Calculated properties

crystal  case  method  remark  net spin magnetic moment in charge state 0 [μ_B]  d(Si–Si), shortest across the vacancy in the 0 charge state [Å]
missing O atom near the interface of SiO2 with 4H-SiC(1-100)  a-SiO2 side, 1.3 Å from interface 1, site with 2 Si nearest neighbors  hybrid DFT (HSE06)  one site in one model  0.00  2.38